First-principles data

Calculations on GaGeTe in R$\bar{3}$m with G0W0 from r2SCAN (with r2SCAN's spin-orbit coupling added) yield a theoretical direct bandgap E$_g$,dir (G0W0 with SOC) of 1.04 eV and a theoretical direct QP gap minus fundamental QP gap (G_0W_0, SOC included) of 0.00 eV.

With r²SCAN, we obtain for Ca5Mo2N7 in P-1 a magnetic moment per atom of 0.0 μ_B/atom.

With r²SCAN, we obtain for the (110) surface plane of Hf$_5$Ru$_3$ intermetallic in P4/mmm a γ$_{surf}$ of 2.1 J m-2.

Calculations on the (10$\bar{1}$2) surface plane of Mn$_5$Ga$_3$ intermetallic in P6$_3$/mcm with r²SCAN yield a γ$_{surf}$ of 1.3 J m-2.